With rev-vdW-DF2, we obtain for surface-bound CH₃N on silicon-terminated NbSi₂(101̄2) a closest N(ads)–Si(surf) contact of 1.80 angstrom, a closest N(ads)–Nb(surf) contact of 2.31 angstrom, a C–H bond length in the adsorbate of 1.10 angstrom and a C–N bond length in the adsorbate of 1.49 angstrom.
With HSE06 (partly with r2SCAN force constants) + T-matrix and Boltzmann transport, we obtain for a Mg_Ge center in zinc blende GeSi (modeled as ordered, charge state q = -2, no phonon scattering by electrons or holes) (remark: the same calculation in r2SCAN missed its lab check on dopants that give free carriers; the change in the bonds probably reaches beyond the atoms calculated; the real, disordered material conducts heat much less well) a critical defect concentration for a 10% drop in κL at 300 K of 4.2e+18 cm⁻³ and a critical defect concentration for a 50% drop in κL at 300 K of 6e+19 cm⁻³.
Calculations on the reaction Si-H + H2 → Si-H + H2 of one molecule with one Si-H bond in a-SiC:H with 42 at.% H (modeled as Si₄₀C₄₄H₆₀) (mean value for 3 representative bonds) with PBE0-D3(BJ) on r2SCAN+rVV10 geometries (remark: the same calculation in r2SCAN+rVV10 missed its lab check on reaction energies; the glass is a bond-switching model; an exchange, so it measures only a rearrangement of the glass) yield an overall reaction energy from the separated molecule and glass to the reacted glass and gaseous by-product (negative if exothermic) of 0.00 eV.
Calculations on the gas-phase reaction NbCl5 + H2O → NbCl4(OH) + HCl with ωB97M(2)//PBE0-D3(BJ) (remark: not checked against measurements; the barrier from the reactants' complex may be much higher) yield an enthalpy of activation, ΔH‡, at T = 298 K for a single step, with separated reactants as the zero of enthalpy of 12.4 kJ/mol.
With r2SCAN + T-matrix and Boltzmann transport, we obtain for B on N's site in wurtzite GaN (P63mc) (charge +4, B relaxed off the site, like an interstitial beside a vacancy, no free-carrier scattering, 1e20 defects/cm³, averaged over directions) (remark: this method missed its lab check on dopants that give free carriers; rough, as a distortion around the defect is nearly unstable) a lattice thermal conductivity κL at 300 K in the mass-only approximation for defect scattering of 240 W m-1 K-1.
Calculations on an O atom (bonded to H and C, and to Hf of the surface; donating an H bond to O) of intact adsorbed acetic acid on clean monoclinic HfO₂(001) surface (adsorbate coverage of 0.95 per nm²) with r2SCAN ΔSCF on r2SCAN+rVV10 geometries (remark: not checked against measurements; the surface is metastable, as it has a lower form; at best metastable, as a reacted form is lower; a bond of the surface opens) yield an O 1s binding energy shift relative to O bonded to H and C in gas-phase AcOH of -1.43 eV, an initial-state part of the O 1s shift (relative to O bonded to H and C in gaseous AcOH) of 0.63 eV and a final-state (screening) part of the O 1s shift (relative to O bonded to H and C in gaseous AcOH) of -2.06 eV.
With r²SCAN, we obtain for a Zn atom (bonded to 4 O; 2.46 Å from the defect) at interstitial H (charge -1; as a hydroxyl; nearest metals Ga at 2.4 Å, In at 2.4 Å, Zn at 2.5 Å, Zn at 2.7 Å and In at 3.1 Å) in amorphous In-Ga-Zn-O (In:Ga:Zn = 2:2:1) (remark: such values missed their lab check; a learned potential made the glass; metals trap two of the electrons, and in HSE06 such forms are almost never as stable as charge +1; includes a lasting rearrangement of the glass) a ⁶⁷Zn NQCC (C_Q) of -14.9 MHz and an electric-field-gradient (EFG) asymmetry η of 0.85.
With rev-vdW-DF2 on r2SCAN+rVV10 geometries, we obtain for one Mo atom on a free-standing pristine MoSe₂ monolayer with the trigonal prismatic 1H structure (remark: the same calculation in r2SCAN+rVV10 missed its lab check) a relative energy of the permeation transition state (reference: isolated atom) of -0.92 eV.